{"compound": "bare Ir(111)", "system": "surface Ir atom (bonded to 9 Ir, and to C of the adsorbate; 0.2 Å above the adsorbate-free surface's top heavy atom) beside intact adsorbed COS, coverage 0.98 per nm²", "method": "PBEsol ΔSCF on r2SCAN+rVV10 geometries", "remark": "its lab check passed, but had no case like this; at best metastable, as a reacted form is lower", "Ir 4f7/2 core-level binding energy (CLBE, Fermi-level reference, aligned to one measured peak) [eV]": 60.87, "XPS chemical shift of Ir 4f7/2 from the substrate component [eV]": 0.06}